Relaxed structures from a DFT study of an In vacancy near the interface of pseudomorphic In0.5Ga0.5As on InP(001)

They can include metastable forms and reference structures, such as a clean host or a free molecule. Learned potentials proposed many of the starting structures, and made any amorphous part.

A periodic cell (As56Ga24In71P40, charge -3), relaxed in r2SCAN:
191
Lattice="11.8138 0 0 0 11.8138 0 0 0 35.5036" pbc="T T T"
As 4.372 1.565 0.753
As 10.279 1.565 0.753
As 1.532 4.331 0.753
As 7.439 4.331 0.753
As 4.372 7.473 0.753
As 10.279 7.472 0.753
As 1.532 10.238 0.753
As 7.439 10.238 0.753
Ga 2.952 2.948 2.226
Ga 8.859 2.948 2.226
In 5.906 5.902 2.189
In 11.812 5.902 2.189
Ga 2.952 8.855 2.226
Ga 8.859 8.855 2.226
In 5.906 11.809 2.189
In 11.812 11.809 2.189
As 1.601 1.454 3.681
As 7.507 1.454 3.681
As 4.304 4.442 3.681
As 10.211 4.442 3.681
As 1.601 7.361 3.681
As 7.507 7.361 3.681
As 4.304 10.349 3.681
As 10.211 10.349 3.681
In -0.001 2.948 5.138
In 5.906 2.949 5.138
In -0.001 8.855 5.138
In 5.906 8.856 5.138
Ga 2.953 5.902 5.163
Ga 8.859 5.902 5.163
Ga 2.952 11.809 5.163
Ga 8.859 11.809 5.163
As 4.318 1.471 6.618
As 10.225 1.471 6.619
As 1.587 4.426 6.619
As 7.494 4.426 6.619
As 4.318 7.378 6.619
As 10.225 7.378 6.618
As 1.587 10.333 6.619
As 7.494 10.333 6.619
Ga 2.952 2.948 8.086
Ga 8.859 2.948 8.086
In -0.001 5.902 8.108
In 5.906 5.902 8.108
Ga 2.953 8.855 8.086
Ga 8.86 8.855 8.086
In -0.001 11.808 8.108
In 5.906 11.809 8.108
As 1.595 1.482 9.558
As 7.502 1.483 9.558
As 4.31 4.413 9.557
As 10.217 4.414 9.558
As 1.595 7.39 9.557
As 7.503 7.389 9.558
As 4.311 10.321 9.558
As 10.218 10.32 9.558
Ga 2.953 5.901 11.028
Ga 8.86 5.901 11.03
Ga 2.953 11.808 11.03
Ga 8.86 11.808 11.028
In 5.905 2.949 11.057
In 11.812 2.946 11.056
In 0.001 8.854 11.057
In 5.908 8.856 11.056
As 4.317 1.45 12.499
As 10.224 1.448 12.497
As 1.587 4.446 12.495
As 7.495 4.446 12.498
As 4.319 7.356 12.495
As 10.225 7.356 12.498
As 1.589 10.353 12.499
As 7.496 10.354 12.498
Ga 2.948 2.947 13.952
Ga 8.856 2.943 13.955
In 5.908 5.904 14.026
In 11.811 5.896 14.027
Ga 2.958 8.855 13.952
Ga 8.864 8.859 13.954
In 5.908 11.81 14.028
In 11.81 11.805 14.029
As 1.596 1.51 15.437
As 7.508 1.508 15.443
As 4.306 4.384 15.432
As 10.211 4.379 15.436
As 1.6 7.417 15.432
As 7.509 7.422 15.435
As 4.309 10.291 15.438
As 10.211 10.293 15.444
Ga 2.953 5.901 16.879
Ga 8.86 5.901 16.884
Ga 2.953 11.807 16.887
Ga 8.859 11.807 16.911
In 5.902 2.949 16.981
In 11.793 2.926 16.986
In 0.005 8.852 16.982
In 5.928 8.875 16.985
As 4.365 7.279 18.35
As 4.372 1.348 18.366
As 10.26 1.36 18.393
As 1.54 4.523 18.35
As 7.463 4.524 18.361
As 10.257 7.278 18.36
As 7.459 10.441 18.394
As 1.532 10.454 18.367
In 2.941 2.927 19.931
In 2.963 8.874 19.931
In 8.765 2.877 20.007
In 5.919 5.911 19.981
In 11.798 5.889 19.981
In 8.952 8.922 20.007
In 5.983 0.083 20.06
In 11.732 11.718 20.061
P 1.438 1.487 21.405
P 4.435 4.398 21.399
P 10.338 4.374 21.405
P 1.469 7.403 21.399
P 7.38 7.426 21.404
P 4.465 10.314 21.405
P 7.522 1.356 21.57
P 10.195 10.443 21.57
In 5.969 2.885 22.815
In 11.75 8.915 22.816
In 2.952 5.901 22.855
In 8.859 5.9 22.852
In 2.952 11.807 22.851
In 11.718 2.853 22.977
In 6.001 8.948 22.977
P 10.144 1.277 24.168
P 7.574 10.524 24.167
P 4.444 1.462 24.335
P 1.465 4.416 24.325
P 7.389 4.411 24.337
P 4.439 7.386 24.324
P 10.329 7.389 24.337
P 1.46 10.34 24.336
In 11.729 0.072 25.705
In 8.936 2.862 25.704
In 8.783 8.938 25.703
In 5.989 11.73 25.704
In 2.954 2.935 25.78
In 5.918 5.9 25.782
In 11.8 5.901 25.783
In 2.95 8.866 25.781
P 1.462 1.458 27.264
P 7.381 1.469 27.25
P 4.431 4.424 27.277
P 10.324 4.411 27.265
P 1.473 7.378 27.277
P 7.394 7.391 27.264
P 4.442 10.344 27.264
P 10.336 10.332 27.25
In 0 2.948 28.715
In 5.92 2.933 28.713
In 2.952 5.901 28.732
In 8.859 5.901 28.715
In 5.904 8.854 28.715
In 11.798 8.869 28.713
In 2.952 11.808 28.715
In 8.859 11.808 28.7
P 4.424 1.479 30.226
P 10.328 1.477 30.223
P 1.479 4.415 30.232
P 7.387 4.416 30.226
P 4.425 7.387 30.232
P 10.33 7.386 30.226
P 1.48 10.323 30.226
P 7.389 10.325 30.223
In 2.954 2.946 31.707
In 8.86 2.946 31.702
In 5.907 5.899 31.667
In 11.81 5.904 31.667
In 2.949 8.857 31.707
In 8.857 8.856 31.702
In 5.907 11.807 31.663
In 11.81 11.81 31.663
P 1.468 1.447 33.189
P 7.376 1.447 33.188
P 4.435 4.448 33.191
P 10.341 4.448 33.189
P 1.468 7.355 33.191
P 7.376 7.355 33.189
P 4.436 10.356 33.189
P 10.341 10.356 33.188
In 5.907 2.947 34.632
In 11.812 2.949 34.632
In 5.905 8.855 34.632
In 11.811 8.857 34.632
In 2.952 5.902 34.685
In 8.859 5.902 34.684
In 2.952 11.809 34.683
In 8.859 11.809 34.683

A periodic cell (As56Ga24In71P40, charge -2, net moment 1 μB), relaxed in r2SCAN:
191
Lattice="11.8138 0 0 0 11.8138 0 0 0 35.5036" pbc="T T T"
As 4.374 1.571 0.755
As 10.28 1.571 0.754
As 1.533 4.337 0.755
As 7.44 4.337 0.755
As 4.373 7.478 0.755
As 10.28 7.478 0.755
As 1.532 10.244 0.755
As 7.44 10.244 0.754
In -0.001 0.001 2.19
In 5.907 0 2.19
Ga 2.953 2.954 2.227
Ga 8.86 2.954 2.227
In 0 5.907 2.19
In 5.907 5.907 2.19
Ga 2.953 8.861 2.227
Ga 8.86 8.861 2.227
As 1.602 1.459 3.681
As 7.509 1.459 3.681
As 4.305 4.448 3.681
As 10.212 4.448 3.681
As 1.602 7.366 3.681
As 7.508 7.366 3.681
As 4.305 10.355 3.681
As 10.211 10.355 3.681
In 0 2.954 5.134
In 5.907 2.954 5.134
In 0 8.861 5.134
In 5.907 8.861 5.134
Ga 2.953 0 5.161
Ga 8.86 0 5.161
Ga 2.953 5.907 5.161
Ga 8.86 5.907 5.161
As 4.319 1.477 6.617
As 10.226 1.477 6.617
As 1.588 4.43 6.617
As 7.495 4.43 6.617
As 4.319 7.384 6.617
As 10.225 7.384 6.617
As 1.588 10.337 6.617
As 7.495 10.337 6.617
In 0 0 8.1
In 5.907 0 8.1
Ga 2.953 2.953 8.081
Ga 8.86 2.954 8.081
In 0 5.907 8.1
In 5.907 5.907 8.1
Ga 2.954 8.861 8.081
Ga 8.86 8.86 8.081
As 1.596 1.486 9.555
As 7.503 1.486 9.554
As 4.311 4.42 9.553
As 10.217 4.421 9.555
As 1.596 7.393 9.553
As 7.503 7.393 9.555
As 4.311 10.328 9.555
As 10.218 10.328 9.554
Ga 2.953 0 11.021
Ga 8.86 0 11.02
In 5.907 2.953 11.043
In 11.813 2.952 11.044
Ga 2.953 5.907 11.018
Ga 8.86 5.907 11.021
In 0 8.86 11.043
In 5.908 8.861 11.044
As 4.319 1.458 12.492
As 10.225 1.456 12.493
As 1.588 4.45 12.49
As 7.495 4.448 12.492
As 4.319 7.364 12.49
As 10.226 7.365 12.492
As 1.588 10.356 12.493
As 7.496 10.357 12.492
Ga 2.952 2.953 13.939
Ga 8.858 2.951 13.942
Ga 2.955 8.86 13.939
Ga 8.863 8.862 13.942
In 5.908 0.001 14.012
In 0 5.906 14.008
In 5.907 5.908 14.008
In 11.813 11.812 14.013
As 1.601 1.515 15.428
As 7.508 1.513 15.434
As 4.305 4.394 15.428
As 10.214 4.391 15.427
As 1.602 7.42 15.428
As 7.507 7.422 15.427
As 4.307 10.298 15.428
As 10.212 10.301 15.435
Ga 2.954 -0.001 16.872
Ga 8.86 0 16.889
Ga 2.953 5.907 16.873
Ga 8.861 5.907 16.87
In 11.807 2.946 16.959
In 5.905 2.955 16.961
In 0.002 8.859 16.961
In 5.914 8.867 16.959
As 4.368 1.366 18.358
As 10.272 1.375 18.364
As 1.543 4.531 18.353
As 7.454 4.534 18.355
As 4.364 7.282 18.353
As 10.267 7.28 18.354
As 1.539 10.448 18.357
As 7.45 10.437 18.364
In 2.943 2.937 19.935
In 2.962 8.875 19.934
In 5.954 0.041 20.021
In 8.816 2.913 19.967
In 5.918 5.916 19.985
In 11.802 5.898 19.985
In 8.909 8.903 19.97
In 11.764 11.767 20.023
P 1.443 1.503 21.412
P 4.449 4.393 21.407
P 10.347 4.385 21.412
P 1.456 7.422 21.407
P 7.373 7.431 21.411
P 4.461 10.311 21.412
P 7.465 1.419 21.477
P 10.245 10.405 21.484
In 2.952 0.001 22.851
In 5.964 2.898 22.892
In 2.952 5.907 22.873
In 8.859 5.908 22.851
In 11.751 8.921 22.885
In 11.72 2.862 22.993
In 5.998 8.951 22.993
P 10.138 1.282 24.16
P 7.578 10.534 24.157
P 1.466 4.423 24.33
P 4.438 7.392 24.331
P 4.439 1.453 24.352
P 7.404 4.425 24.354
P 10.315 7.392 24.351
P 1.464 10.361 24.35
In 11.719 0.088 25.724
In 8.946 2.863 25.726
In 8.773 8.954 25.723
In 6 11.728 25.724
In 2.952 2.945 25.801
In 5.915 5.909 25.802
In 11.803 5.908 25.801
In 2.952 8.872 25.8
P 1.459 1.466 27.27
P 7.384 1.474 27.256
P 4.432 4.429 27.284
P 10.327 4.418 27.272
P 1.473 7.387 27.284
P 7.392 7.4 27.27
P 4.445 10.35 27.269
P 10.334 10.342 27.255
In 2.952 0.001 28.726
In 8.859 0.001 28.718
In 5.922 2.938 28.726
In 0.002 2.957 28.733
In 2.952 5.908 28.746
In 8.859 5.909 28.727
In 5.903 8.859 28.732
In 11.797 8.877 28.726
P 4.424 1.485 30.228
P 10.33 1.484 30.228
P 1.481 4.423 30.238
P 7.389 4.423 30.229
P 4.424 7.393 30.238
P 10.33 7.394 30.229
P 1.481 10.331 30.228
P 7.389 10.331 30.228
In 5.907 0 31.672
In 11.812 0.003 31.672
In 2.956 2.952 31.717
In 8.861 2.954 31.712
In 5.908 5.904 31.677
In 11.811 5.911 31.677
In 2.949 8.864 31.716
In 8.858 8.862 31.712
P 1.47 1.453 33.192
P 7.377 1.454 33.19
P 4.437 4.454 33.194
P 10.342 4.455 33.192
P 1.469 7.362 33.194
P 7.377 7.361 33.192
P 4.436 10.362 33.192
P 10.343 10.362 33.19
In 0 2.954 34.637
In 5.908 2.953 34.638
In 5.906 8.861 34.637
In 11.812 8.863 34.638
In 2.953 0.001 34.69
In 8.86 0.001 34.688
In 2.953 5.908 34.69
In 8.86 5.908 34.69

A periodic cell (As56Ga24In71P40, charge -2, net moment 1 μB), relaxed in r2SCAN:
191
Lattice="11.8138 0 0 0 11.8138 0 0 0 35.5036" pbc="T T T"
As 4.374 1.564 0.755
As 10.28 1.564 0.755
As 1.533 4.33 0.755
As 7.44 4.33 0.756
As 4.373 7.471 0.755
As 10.28 7.471 0.756
As 1.533 10.237 0.756
As 7.44 10.237 0.754
Ga 2.953 2.947 2.228
Ga 8.86 2.947 2.228
In -0.001 5.901 2.191
In 5.906 5.901 2.191
Ga 2.953 8.854 2.228
Ga 8.859 8.854 2.228
In 5.907 11.807 2.191
In 11.813 11.808 2.191
As 1.6 1.453 3.681
As 7.507 1.453 3.682
As 4.304 4.442 3.682
As 10.211 4.442 3.682
As 1.6 7.36 3.682
As 7.507 7.36 3.681
As 4.304 10.349 3.682
As 10.21 10.349 3.682
In 5.905 2.947 5.135
In 11.812 2.948 5.136
In 5.905 8.855 5.135
In 11.812 8.854 5.136
Ga 2.952 5.901 5.162
Ga 8.858 5.902 5.162
Ga 2.952 11.808 5.162
Ga 8.858 11.808 5.162
As 4.316 1.472 6.618
As 10.223 1.472 6.619
As 1.585 4.425 6.618
As 7.492 4.425 6.618
As 4.316 7.379 6.618
As 10.223 7.379 6.618
As 1.586 10.332 6.618
As 7.492 10.332 6.618
Ga 2.95 2.949 8.082
Ga 8.857 2.949 8.082
In 5.904 5.902 8.101
In 11.81 5.902 8.101
Ga 2.951 8.856 8.082
Ga 8.857 8.856 8.082
In 5.904 11.809 8.101
In 11.811 11.808 8.101
As 1.592 1.482 9.556
As 7.499 1.482 9.555
As 4.307 4.417 9.555
As 10.213 4.416 9.556
As 1.592 7.389 9.554
As 7.499 7.389 9.556
As 4.307 10.324 9.556
As 10.214 10.324 9.556
In 5.903 2.949 11.045
In 11.809 2.948 11.045
Ga 2.949 5.904 11.02
Ga 8.856 5.903 11.023
In 5.904 8.857 11.045
In 11.81 8.856 11.044
Ga 2.949 11.81 11.023
Ga 8.856 11.811 11.022
As 4.314 1.455 12.494
As 10.22 1.454 12.494
As 1.583 4.447 12.491
As 7.49 4.445 12.494
As 4.314 7.361 12.492
As 10.22 7.362 12.493
As 1.583 10.353 12.493
As 7.491 10.355 12.494
Ga 8.853 2.948 13.945
Ga 2.947 2.951 13.941
Ga 2.95 8.858 13.94
Ga 8.857 8.86 13.943
In 5.903 -0.001 14.014
In 5.902 5.904 14.01
In 11.808 5.902 14.008
In 11.807 11.809 14.013
As 1.594 1.514 15.428
As 7.505 1.508 15.437
As 4.3 4.391 15.43
As 10.208 4.39 15.428
As 1.597 7.417 15.428
As 7.501 7.42 15.427
As 4.299 10.297 15.43
As 10.208 10.297 15.435
Ga 2.947 0 16.874
Ga 2.948 5.905 16.874
Ga 8.853 5.906 16.872
Ga 8.858 11.809 16.891
In 11.801 2.945 16.959
In 5.9 2.951 16.963
In 5.908 8.866 16.959
In 11.811 8.856 16.961
As 4.363 1.362 18.358
As 10.262 1.378 18.365
As 1.537 4.53 18.355
As 7.451 4.53 18.354
As 4.359 7.281 18.354
As 10.262 7.277 18.357
As 1.535 10.444 18.359
As 7.439 10.441 18.365
In 2.942 2.937 19.933
In 2.961 8.875 19.938
In 5.956 0.056 20.03
In 8.795 2.903 19.977
In 5.913 5.91 19.983
In 11.795 5.892 19.988
In 8.884 8.893 19.962
In 11.767 11.783 20.015
P 1.446 1.5 21.415
P 4.447 4.388 21.407
P 10.344 4.375 21.411
P 1.455 7.416 21.407
P 7.368 7.42 21.415
P 4.464 10.308 21.412
P 7.493 1.384 21.5
P 10.278 10.364 21.46
In 5.974 2.882 22.871
In 2.954 5.901 22.872
In 8.861 5.898 22.852
In 11.764 8.901 22.908
In 2.955 11.807 22.852
In 11.719 2.857 22.994
In 5.998 8.948 22.994
P 10.147 1.267 24.16
P 7.586 10.524 24.158
P 4.445 1.448 24.346
P 1.47 4.416 24.33
P 7.404 4.411 24.348
P 4.441 7.383 24.331
P 10.314 7.379 24.359
P 1.471 10.356 24.358
In 11.724 0.082 25.73
In 8.946 2.851 25.72
In 8.773 8.945 25.728
In 6.004 11.723 25.72
In 2.958 2.935 25.797
In 5.919 5.897 25.799
In 11.807 5.896 25.805
In 2.958 8.861 25.804
P 1.467 1.459 27.272
P 7.388 1.465 27.256
P 4.436 4.42 27.284
P 10.328 4.404 27.27
P 1.476 7.377 27.286
P 7.394 7.387 27.272
P 4.452 10.342 27.268
P 10.338 10.332 27.257
In 0.005 2.947 28.733
In 5.925 2.93 28.726
In 2.956 5.898 28.746
In 8.863 5.897 28.726
In 5.907 8.85 28.733
In 11.8 8.868 28.728
In 2.959 11.805 28.726
In 8.863 11.805 28.719
P 4.428 1.477 30.229
P 10.333 1.476 30.229
P 1.483 4.414 30.238
P 7.391 4.413 30.229
P 4.427 7.385 30.238
P 10.333 7.383 30.229
P 1.485 10.322 30.228
P 7.392 10.322 30.229
In 2.959 2.944 31.717
In 8.864 2.945 31.713
In -0.001 5.903 31.677
In 5.911 5.896 31.677
In 2.952 8.855 31.717
In 8.861 8.853 31.712
In 0.002 11.808 31.673
In 5.91 11.805 31.673
P 1.472 1.446 33.193
P 7.379 1.446 33.191
P 4.439 4.446 33.194
P 10.344 4.447 33.193
P 1.47 7.354 33.194
P 7.379 7.353 33.193
P 4.438 10.354 33.193
P 10.345 10.353 33.19
In 0.001 2.946 34.638
In 5.91 2.945 34.638
In -0.001 8.854 34.639
In 5.907 8.853 34.638
In 2.954 5.9 34.691
In 8.861 5.9 34.69
In 2.954 11.807 34.69
In 8.862 11.807 34.688

A periodic cell (As56Ga24In71P40, charge -2, net moment 1 μB), relaxed in r2SCAN:
191
Lattice="11.8138 0 0 0 11.8138 0 0 0 35.5036" pbc="T T T"
As 10.286 1.541 0.74
As 4.386 1.551 0.742
As 1.543 4.321 0.74
As 7.444 4.315 0.741
As 4.381 7.451 0.74
As 10.293 7.457 0.744
As 1.538 10.222 0.742
As 7.453 10.229 0.739
Ga 2.96 2.941 2.224
Ga 8.87 2.941 2.22
In 0.009 5.889 2.194
In 5.915 5.891 2.188
Ga 2.964 8.848 2.221
Ga 8.867 8.849 2.224
In 0.007 11.797 2.189
In 5.917 11.798 2.193
As 1.595 1.457 3.679
As 7.506 1.459 3.68
As 4.3 4.444 3.68
As 10.206 4.441 3.681
As 1.599 7.365 3.679
As 7.503 7.365 3.679
As 4.301 10.349 3.681
As 10.207 10.351 3.682
In 5.903 2.955 5.143
In 11.811 2.958 5.144
In 5.906 8.867 5.144
In 11.81 8.861 5.144
Ga 2.954 0.009 5.162
Ga 8.854 0.006 5.168
Ga 2.948 5.913 5.167
Ga 8.861 5.917 5.162
As 4.3 1.493 6.627
As 10.208 1.494 6.628
As 1.571 4.447 6.628
As 7.479 4.452 6.62
As 4.303 7.4 6.626
As 10.209 7.4 6.629
As 1.572 10.357 6.622
As 7.477 10.356 6.631
In 5.891 0.028 8.116
In 11.797 0.021 8.115
Ga 2.941 2.982 8.095
Ga 8.839 2.983 8.094
In 5.893 5.93 8.115
In 11.799 5.931 8.115
Ga 2.935 8.887 8.094
Ga 8.85 8.891 8.096
As 1.569 1.522 9.572
As 7.466 1.534 9.578
As 4.284 4.459 9.578
As 10.188 4.46 9.576
As 1.566 7.431 9.576
As 7.477 7.43 9.573
As 4.281 10.365 9.575
As 10.188 10.367 9.583
Ga 2.92 0.042 11.045
Ga 8.829 0.056 11.038
Ga 2.93 5.954 11.04
Ga 8.83 5.952 11.048
In 5.872 3.003 11.08
In 11.781 2.989 11.061
In 5.881 8.902 11.062
In 11.784 8.901 11.07
As 4.269 1.509 12.53
As 10.179 1.514 12.524
As 1.548 4.498 12.511
As 7.455 4.509 12.536
As 4.283 7.419 12.523
As 10.179 7.425 12.532
As 1.543 10.409 12.53
As 7.45 10.42 12.514
In 5.865 0.062 14.045
In 11.757 0.056 14.04
Ga 2.889 3.003 13.974
Ga 8.816 3.011 13.978
In 11.77 5.949 14.026
Ga 2.924 8.922 13.963
Ga 8.812 8.941 13.971
In 5.878 5.988 14.053
As 4.272 4.44 15.44
As 1.553 7.48 15.441
As 1.503 1.585 15.485
As 7.473 1.562 15.477
As 10.153 4.469 15.472
As 7.451 7.542 15.487
As 4.243 10.376 15.475
As 10.147 10.381 15.494
Ga 2.914 5.957 16.847
Ga 2.877 0.081 16.9
Ga 8.798 6.002 16.894
Ga 8.805 0.073 16.98
In 5.861 3.009 16.988
In 11.672 2.988 17.034
In 11.764 8.916 16.966
In 5.882 9.021 17.038
As 1.485 4.589 18.326
As 4.315 7.354 18.325
As 4.349 1.368 18.372
As 7.46 4.571 18.358
As 10.216 7.38 18.416
As 1.446 10.505 18.413
As 10.075 1.508 18.542
As 7.336 10.646 18.546
In 2.927 2.998 19.84
In 5.863 5.941 19.89
In 2.901 8.886 19.907
In 11.696 0.087 20.025
In 11.798 5.958 19.962
In 8.781 8.976 19.969
In 5.864 0.298 20.328
In 8.553 3.007 20.273
P 4.486 4.359 21.328
P 1.518 1.476 21.395
P 10.402 4.423 21.397
P 1.483 7.4 21.415
P 7.404 7.359 21.393
P 4.422 10.261 21.393
P 10.25 10.398 21.642
In 6.264 2.591 22.134
In 11.802 2.88 22.841
In 3.018 5.842 22.808
In 5.976 8.869 22.832
In 8.883 5.834 22.868
In 0.033 8.824 22.946
P 8.909 11.748 22.886
In 3.024 11.791 22.87
P 4.638 1.511 24.123
P 7.346 4.212 24.111
P 10.27 1.195 24.227
P 7.658 10.394 24.224
P 1.528 4.338 24.309
P 4.522 7.328 24.306
P 10.383 7.293 24.355
P 1.558 10.292 24.353
In 5.998 0.025 25.664
In 3.103 2.855 25.687
In 8.838 2.86 25.661
In 5.995 5.742 25.678
In 0.07 5.811 25.792
In 3.04 8.785 25.786
In 8.958 8.805 25.803
In 0.043 11.713 25.803
P 1.55 1.428 27.195
P 10.362 4.3 27.188
P 4.488 4.365 27.234
P 7.42 7.293 27.188
P 4.555 10.303 27.181
P 7.436 1.42 27.253
P 1.533 7.32 27.259
P 10.392 10.275 27.314
In 0.058 2.882 28.69
In 5.954 2.898 28.72
In 3.013 5.838 28.718
In 8.913 5.825 28.67
In 5.968 8.788 28.684
In 3.03 11.753 28.668
In 8.896 11.767 28.749
In 0.065 8.786 28.757
P 4.461 1.426 30.193
P 10.385 1.439 30.208
P 1.516 4.365 30.191
P 7.435 4.377 30.196
P 4.473 7.345 30.193
P 10.362 7.31 30.192
P 1.554 10.29 30.192
P 7.419 10.263 30.202
In 2.988 2.898 31.691
In 8.902 2.911 31.702
In 0.037 5.847 31.663
In 5.949 5.86 31.66
In 3.001 8.812 31.702
In 8.9 8.798 31.692
In 0.051 11.761 31.66
In 5.938 11.758 31.66
P 1.5 1.416 33.172
P 7.403 1.413 33.16
P 4.46 4.41 33.156
P 10.37 4.413 33.177
P 1.497 7.321 33.161
P 7.405 7.322 33.172
P 4.463 10.32 33.177
P 10.373 10.311 33.154
In 0.024 2.912 34.637
In 5.931 2.918 34.622
In 0.026 8.823 34.626
In 5.933 8.822 34.637
In 2.983 5.871 34.672
In 8.883 5.872 34.688
In 2.977 11.779 34.688
In 8.892 11.777 34.666

A periodic cell (As56Ga24In71P40, charge -2, net moment 1 μB), relaxed in r2SCAN:
191
Lattice="11.8138 0 0 0 11.8138 0 0 0 35.5036" pbc="T T T"
As 4.36 1.581 0.743
As 10.259 1.574 0.74
As 7.419 4.346 0.744
As 1.517 4.351 0.741
As 4.355 7.482 0.74
As 10.268 7.488 0.741
As 1.512 10.252 0.742
As 7.425 10.261 0.74
In 5.896 0.01 2.194
In 11.801 0.01 2.188
Ga 2.94 2.96 2.224
Ga 8.85 2.961 2.223
In 5.894 5.918 2.189
In 11.802 5.917 2.194
Ga 2.944 8.868 2.222
Ga 8.848 8.868 2.222
As 1.599 1.456 3.682
As 7.509 1.458 3.683
As 4.303 4.444 3.678
As 10.211 4.441 3.682
As 1.603 7.365 3.681
As 7.507 7.364 3.681
As 4.305 10.349 3.681
As 10.21 10.351 3.678
In 0.005 2.951 5.145
In 5.91 2.951 5.143
In 0.004 8.857 5.142
In 5.914 8.86 5.144
Ga 2.957 5.901 5.166
Ga 8.867 5.902 5.163
Ga 2.962 11.81 5.163
Ga 8.864 11.807 5.168
As 4.334 1.459 6.625
As 10.243 1.457 6.627
As 1.604 4.415 6.63
As 7.511 4.416 6.625
As 4.336 7.366 6.624
As 10.241 7.364 6.624
As 1.605 10.323 6.623
As 7.513 10.32 6.632
Ga 2.979 2.937 8.096
Ga 8.88 2.934 8.094
In 0.02 5.892 8.114
In 5.928 5.891 8.116
Ga 2.975 8.843 8.092
Ga 8.89 8.841 8.097
In 0.023 11.795 8.117
In 5.929 11.801 8.113
As 1.631 1.458 9.576
As 7.536 1.456 9.58
As 4.345 4.392 9.58
As 10.248 4.393 9.573
As 1.627 7.365 9.575
As 7.539 7.362 9.577
As 4.343 10.301 9.572
As 10.26 10.29 9.581
Ga 2.99 5.879 11.04
Ga 8.896 5.871 11.049
Ga 2.991 11.782 11.045
Ga 8.905 11.777 11.037
In 0.033 2.921 11.062
In 5.945 2.925 11.07
In 0.044 8.824 11.081
In 5.946 8.834 11.061
As 4.369 1.414 12.527
As 10.275 1.407 12.519
As 1.629 4.409 12.516
As 7.545 4.399 12.534
As 4.364 7.328 12.515
As 10.272 7.315 12.533
As 1.643 10.315 12.533
As 7.548 10.311 12.518
Ga 2.992 2.909 13.96
Ga 8.917 2.89 13.975
In 5.958 5.877 14.027
Ga 3.028 8.826 13.976
Ga 8.916 8.819 13.977
In 0.048 11.765 14.045
In 5.973 11.771 14.039
In 0.037 5.839 14.053
As 4.361 4.346 15.442
As 1.642 7.386 15.44
As 7.58 1.445 15.494
As 1.667 1.454 15.47
As 10.275 4.287 15.489
As 7.575 7.356 15.47
As 4.412 10.241 15.485
As 10.255 10.264 15.478
Ga 2.997 5.867 16.848
Ga 8.932 5.827 16.899
Ga 3.037 11.75 16.894
In 0.03 2.805 17.038
In 5.961 2.906 16.966
In 0.051 8.813 16.988
In 6.054 8.836 17.033
Ga 8.921 11.752 16.981
As 1.594 4.469 18.327
As 4.427 7.232 18.325
As 4.459 1.32 18.411
As 7.509 4.438 18.417
As 10.265 7.256 18.364
As 1.564 10.456 18.366
As 10.388 1.177 18.546
As 7.648 10.315 18.542
In 2.979 8.82 19.838
In 3.005 2.935 19.909
In 0.043 5.876 19.893
In 8.941 2.837 19.978
In 5.924 5.86 19.962
In 6.018 11.733 20.016
In 9.168 8.822 20.28
In 0.049 11.519 20.322
P 1.419 7.458 21.328
P 1.485 1.557 21.393
P 4.423 4.418 21.416
P 10.316 4.455 21.398
P 7.321 7.395 21.394
P 4.386 10.342 21.391
P 7.456 1.405 21.641
In 11.458 9.23 22.137
In 11.741 2.941 22.839
In 2.888 5.976 22.808
In 5.913 8.932 22.833
In 2.881 0.024 22.868
P 8.8 0.054 22.888
In 5.869 2.987 22.945
In 8.834 5.982 22.869
P 10.371 7.603 24.114
P 1.267 10.302 24.122
P 10.06 1.411 24.23
P 7.44 10.617 24.223
P 1.382 4.487 24.306
P 4.378 7.475 24.309
P 4.341 1.524 24.355
P 7.337 4.515 24.352
In 11.718 6.068 25.679
In 2.798 8.954 25.685
In 8.883 8.956 25.663
In 11.725 11.792 25.664
In 5.855 0.102 25.803
In 2.857 3.028 25.791
In 8.762 3.002 25.802
In 5.833 5.996 25.788
P 1.348 1.504 27.189
P 10.294 4.514 27.189
P 1.412 7.444 27.234
P 7.352 7.509 27.182
P 4.35 10.379 27.193
P 7.323 1.534 27.314
P 4.369 4.49 27.259
P 10.282 10.393 27.254
In 8.816 0.04 28.749
In 2.876 0.056 28.671
In 11.744 3.019 28.687
In 2.885 5.97 28.718
In 8.804 5.986 28.668
In 5.841 8.925 28.687
In 11.761 8.91 28.72
In 5.835 3.022 28.757
P 4.349 1.517 30.194
P 10.291 1.542 30.206
P 1.426 4.461 30.192
P 7.352 4.497 30.192
P 4.382 7.442 30.192
P 10.278 7.429 30.195
P 1.439 10.379 30.196
P 7.327 10.365 30.204
In 5.849 0.042 31.659
In 11.774 0.046 31.663
In 2.897 2.993 31.698
In 8.811 3.006 31.697
In 11.762 5.944 31.657
In 5.861 5.957 31.664
In 2.909 8.905 31.696
In 8.809 8.894 31.697
P 1.435 1.485 33.176
P 7.335 1.488 33.158
P 4.398 4.48 33.159
P 10.306 4.483 33.172
P 1.434 7.389 33.16
P 7.342 7.391 33.176
P 4.398 10.388 33.172
P 10.306 10.387 33.158
In 5.872 2.985 34.626
In 11.778 2.98 34.636
In 5.873 8.889 34.636
In 11.782 8.89 34.622
In 2.919 0.025 34.687
In 8.827 0.029 34.667
In 2.921 5.934 34.673
In 8.826 5.932 34.688
